Simulation summary

Ta$_{4}$Pd$_{3}$S$_{16}$ [No. 12]; r2SCAN+rVV10; nearest neighbours (Ta–S) 2.31 Å; nearest neighbours (Pd–S) 2.38 Å
ordered Hg$_{0.5}$Zn$_{0.5}$NiF$_{4}$ [No. 65]; r2SCAN+U; nearest neighbours (Ni–F) 1.98 Å; nearest neighbours (Zn–F) 2.01 Å; nearest neighbours (Hg–F) 2.24 Å
KBiSnBr$_{6}$ [No. 102]; r2SCAN+rVV10; nearest neighbours (Bi–Br) 2.86 Å; nearest neighbours (Sn–Br) 2.92 Å; nearest neighbours (K–Br) 3.16 Å
Hf$_{2}$VPd [No. 123]; r2SCAN meta-GGA; nearest neighbours (Hf–V) 2.85 Å; nearest neighbours (Hf–Pd) 2.88 Å
Pd$_{5}$Cu$_{4}$Al [No. 123]; r2SCAN meta-GGA; nearest neighbours (Pd–Cu) 2.56 Å; nearest neighbours (Pd–Al) 2.58 Å
ZnCoTi(PO$_{4}$)$_{3}$ [No. 161]; r2SCAN+U; nearest neighbours (P–O) 1.51 Å; nearest neighbours (Ti–O) 1.87 Å; nearest neighbours (Co–O) 1.90 Å; nearest neighbours (Zn–O) 2.11 Å
MgFe$_{4}$(PO$_{4}$)$_{4}$ [No. 1]; r2SCAN+U; nearest neighbours (P–O) 1.51 Å; nearest neighbours (Fe–O) 1.86 Å; nearest neighbours (Mg–O) 1.96 Å
Mn$_{3}$Pt [No. 139]; r2SCAN meta-GGA; nearest neighbours (Mn–Mn) 2.73 Å; nearest neighbours (Mn–Pt) 2.73 Å
Y2CuZn4Al3 [P-4m2]; r2SCAN meta-GGA; nearest neighbours (Zn–Al) 2.42 Å; nearest neighbours (Cu–Zn) 2.48 Å; nearest neighbours (Y–Al) 3.16 Å
Sr3Au2Bi2 [C2/m]; r2SCAN+rVV10; nearest neighbours (Au–Au) 2.77 Å; nearest neighbours (Au–Bi) 2.98 Å; nearest neighbours (Sr–Au) 3.16 Å
Cs$_{5}$Bi$_{2}$At [No. 140]; r2SCAN+rVV10; nearest neighbours (Bi–Bi) 3.14 Å; nearest neighbours (Cs–Bi) 3.81 Å; nearest neighbours (Cs–At) 4.03 Å
Sr$_{2}$IrIn$_{2}$ [No. 12]; r2SCAN meta-GGA; nearest neighbours (Ir–In) 2.70 Å; nearest neighbours (Sr–Ir) 3.24 Å
Sr$_{2}$Ca$_{6}$Ru [No. 225]; r2SCAN meta-GGA; nearest neighbours (Ca–Ru) 2.75 Å; nearest neighbours (Sr–Ca) 4.05 Å
Li$_{7}$B$_{18}$Cl [No. 38]; r2SCAN meta-GGA; nearest neighbours (B–B) 1.70 Å; nearest neighbours (Li–B) 2.25 Å; nearest neighbours (Li–Cl) 2.34 Å
Sc$_{3}$Mg$_{3}$In$_{2}$ [No. 47]; r2SCAN meta-GGA; nearest neighbours (Mg–Mg) 3.07 Å; nearest neighbours (Sc–In) 3.09 Å; nearest neighbours (Sc–Mg) 3.11 Å
Ba$_{3}$PtAu$_{2}$ [No. 65]; r2SCAN meta-GGA; nearest neighbours (Ba–Pt) 3.31 Å; nearest neighbours (Ba–Au) 3.38 Å